Nb₂WS₆ (niobium tungsten sulfide) (C2/m, monoclinic) by r²SCAN-L (remark: doubtful: it includes the strain energy of another functional's geometry) → heat of formation -1.00 eV per atom
Ti₄Cu₂O (titanium copper oxide) (Fd3̄m, cubic) by HSE (remark: doubtful: it includes the strain energy of another functional's geometry) → heat of formation -0.91 eV per atom